Simulation summary

| Crystal | Symmetry | System | Theory | Remark | top zone-centre optical mode [cm⁻¹] |
|---|---|---|---|---|---|
| ordered Mg0.5Zn0.5O | P3m1 | +3% equibiaxial strain in (0001) | DFT (LDA) | without LO-TO splitting | 536 |
| Sn3Ge4Si5 | P3m1 | - | GFN1-xTB (tight binding) | without LO-TO splitting | 386 |